{"formula": "TiGe2O6", "sg": "C2", "case": "(001) surface, 5.8 Å film", "xc": "HSEsol", "ionization potential [eV]": 8.36}
{"formula": "SnPbO2", "sg": "P4/nmm, No. 129", "case": "two-dimensional structure, 1 layer", "xc": "r2SCAN meta-GGA", "remark": "doubtful", "ionization potential [eV]": 4.44}
{"formula": "Zn6SeTe5(100) surface", "sg": "C2, No. 5", "case": "12.7 Å film", "xc": "DFT (PBEsol)", "ionization potential [eV]": 5.20}
{"formula": "Bi3SbTe6", "sg": "Cm, No. 8", "case": "two-dimensional structure, 3 layers", "xc": "r2SCAN meta-GGA", "remark": "doubtful", "ionization potential [eV]": 4.98}
{"formula": "orthorhombic tridymite (SiO2)", "sg": "C222_1, No. 20", "case": "(110) surface plane, 13.1 Å film", "xc": "HSE06@PBE", "ionization potential [eV]": 8.26, "measured": "SiO2 (amorphous): ionisation energy 9.4 eV"}
{"formula": "α-cristobalite GeO2", "sg": "P41212", "case": "(100) surface, 7.5 Å film", "xc": "PBEsol+D3(BJ)", "ionization potential [eV]": 7.55}
{"formula": "ordered In0.4Ga0.6As(11-20) surface", "sg": "R3m, No. 160", "case": "4.2 Å film", "xc": "DFT (PBE)", "ionization potential [eV]": 5.20}
{"formula": "lonsdaleite (C)", "sg": "P6_3/mmc, No. 194", "case": "(10-10) surface plane, 4.3 Å film, hydrogen-capped", "xc": "HSEsol", "ionization potential [eV]": 4.27}
{"formula": "K2S", "sg": "Fm-3m", "case": "(111) surface, 16.6 Å film", "xc": "PBE+D3", "ionization potential [eV]": 3.23}
{"formula": "SiC", "case": "two-dimensional structure", "xc": "HSE06 hybrid DFT", "ionization potential [eV]": 5.51}
{"formula": "ilmenite MgTiO3(0001) surface", "case": "4.6 Å film", "xc": "DFT (PBE)", "ionization potential [eV]": 4.95}
{"formula": "ordered Ga0.5Al0.5N(110) surface", "sg": "P4/mmm, No. 123", "case": "8.3 Å film", "xc": "HSE06@PBE", "ionization potential [eV]": 5.10}
{"formula": "CsNC(010) surface", "sg": "Amm2, No. 38", "case": "17.2 Å film", "xc": "HSE06 hybrid DFT", "ionization potential [eV]": 6.76}
{"formula": "Si2P2S", "sg": "Cmc21", "case": "(010) surface, 9.4 Å film", "xc": "DFT (PBEsol)", "ionization potential [eV]": 5.51}
{"formula": "Sn(0001) surface", "sg": "P6_3/mmc, No. 194", "case": "3.8 Å film, hydrogen-capped", "xc": "PBE+D3(BJ)", "ionization potential [eV]": 4.87}
{"formula": "AlBN2(010) surface", "sg": "Cm, No. 8", "case": "5.3 Å film", "xc": "HSE06@PBE", "ionization potential [eV]": 5.89}
{"formula": "In5GaSe6", "case": "sheet", "xc": "DFT (PBEsol)", "ionization potential [eV]": 5.68}
{"formula": "ordered Ge0.5Si0.5O2(010) surface", "sg": "Cmmm, No. 65", "case": "9.2 Å film", "xc": "r2SCAN meta-GGA", "ionization potential [eV]": 7.86}
{"formula": "BiSb5Te9", "sg": "Cm, No. 8", "case": "two-dimensional structure, 2 layers", "xc": "HSEsol", "ionization potential [eV]": 5.11}
{"formula": "Cs2TiBrICl4(100) surface", "sg": "I4mm, No. 107", "case": "14.8 Å film", "xc": "DFT-LDA", "ionization potential [eV]": 6.26}
{"formula": "cubic Na3SbSe4(001) surface", "sg": "I-43m, No. 217", "case": "11.1 Å film", "xc": "revPBE+D3(BJ)", "ionization potential [eV]": 5.80}
{"formula": "HInO2", "sg": "Pmn21", "case": "(110) surface, 13.6 Å film", "xc": "revPBE+D3(BJ)", "ionization potential [eV]": 6.29}
{"formula": "HfNbO4(100) surface", "sg": "Pmmn, No. 59", "case": "7.1 Å film", "xc": "PW91", "ionization potential [eV]": 3.32}
{"formula": "ordered Hf0.5Zr0.5C(10-10) surface", "sg": "R-3m, No. 166", "case": "3.8 Å film", "xc": "DFT (PBEsol)", "ionization potential [eV]": 3.63}
{"formula": "ordered W0.5Mo0.5SSe", "sg": "Pm, No. 6", "case": "two-dimensional structure, 1 layer", "xc": "PBE0@PBE", "ionization potential [eV]": 6.00}
{"formula": "InAl2P2As(100) surface", "sg": "Imm2, No. 44", "case": "8.0 Å film", "xc": "HSE06 hybrid DFT", "ionization potential [eV]": 5.90}
{"formula": "rock salt LiCl(110) surface", "sg": "Fm-3m, No. 225", "case": "3.6 Å film", "xc": "PBE+D3(BJ)", "ionization potential [eV]": 7.13}
{"formula": "ordered Ga0.4Al0.6Sb(100) surface", "sg": "Imm2, No. 44", "case": "8.7 Å film", "xc": "SCAN", "ionization potential [eV]": 4.91}
{"formula": "CdSiP2", "case": "(11-20)-oriented slab, about 8 Å thick (on the ordered crystal's own axes)", "xc": "DFT (PBE)", "ionization potential [eV]": 5.15}
{"formula": "ScGe2SbSe5", "sg": "P3m1, No. 156", "case": "two-dimensional structure, 1 layer", "xc": "rev-vdW-DF2", "remark": "doubtful", "ionization potential [eV]": 5.11}
{"formula": "PtS2", "case": "two-dimensional structure", "xc": "r2SCAN meta-GGA", "ionization potential [eV]": 6.66}
{"formula": "SnZnSSe", "sg": "R3m, No. 160", "case": "two-dimensional structure, 1 layer", "xc": "rev-vdW-DF2", "remark": "doubtful", "ionization potential [eV]": 5.86}